Calculated properties

antimony tribromide (SbBr3) (space group C2/m), nanosheet, 1-layer slab by PBE+D3 => electron affinity (EA) 4.2 eV
HfZrSi2O8 (space group I-4m2), Al substituting for Si (site 2 of 2), 1 in 6 by LDA (remark: doubtful) => total spin moment m_s of the cell 0.002 Bohr magnetons, max. atomic spin moment m_s 0.000 Bohr magnetons
V3Si4As2 (space group C222), (001) facet, film 19.3 angstroms in thickness by GGA-PBEsol => E_surf 2.0 J/m^2
hexagonal sodium bismuthide (space group P63/mmc), (0001) facet, film 4.8 angstroms in thickness by HSEsol => electron affinity (EA) 2.4 eV
alpha-cristobalite SiO2 (space group P41212), neutral H interstitial, 24-atom cell by AM05 => total spin moment m_s of the cell 1 Bohr magnetons, max. atomic spin moment m_s 0.883 Bohr magnetons
ordered InGa0.5Al0.5O3 (space group P-6m2) by r²SCAN => calculated largest spacing between adjacent energy levels near the Fermi level 2.468 eV, calculated energy gap between occupied and unoccupied states 2.468 eV
ZnFe2HfO6 (space group R3) by PBE0 => calculated largest spacing between adjacent energy levels near the Fermi level 4.399 eV, calculated energy gap between occupied and unoccupied states 4.399 eV, max. atomic spin moment m_s 3.967 Bohr magnetons
Fe2SSe (space group P4mm), sheet, 2 layers by GGA-PBE (remark: doubtful) => DOS near E_F (about ±0.2 eV) 0.629 states/eV per atom
MnNiAs (space group F-43m), (110) surface, 8.0 Å film by LDA => calculated energy gap 0.0 eV
pyrochroite H2MnO2 (space group P-3m1), sheet, 3 layers by HSE (remark: not the ground state) => ionization energy 3.4 eV
Zr4NbN5 (space group C2/m), O_N (next to 6 Zr), 20% O doping by GGA-PBE => DOS near E_F (about ±0.4 eV) 0.352 states/eV per atom
Ga2AlAsSb2 (space group P3m1), (11-20) surface, 6.5 Å film by vdW-DF-cx => ionization energy 4.9 eV
B2NP (space group P3m1), (11-20) facet, film 4.3 angstroms in thickness by GGA-PBE => electron affinity (EA) 5.2 eV
NiBrI (space group R3m), I_i^0, 24-atom host supercell, chemical potentials taken from the elemental phases by SevenNet-l3i5 (machine-learned potential) (remark: doubtful: it includes the strain energy of another functional's geometry) => formation energy 2.3 eV
ordered Hf0.4Zr0.6S2 (space group C2/m) by PET-OMAD-S+D3(BJ) (machine-learned potential) => compression modulus 49 GPa
ordered Na0.125Li0.875F (space group Fm-3m) by SevenNet-0+D3(BJ) (machine-learned potential) => energy of mixing ΔE_mix (reference states: LiF and NaF, both in space group Fm-3m) 20.42 meV per atom, Voigt-Reuss-Hill Poisson ratio ν_VRH 0.231, longitudinal sound velocity v_l (polycrystalline) 6.492 km/s, speed of sound (shear waves, polycrystal) 3.838 km/s, Debye temperature from elastic wave velocities 617.7 K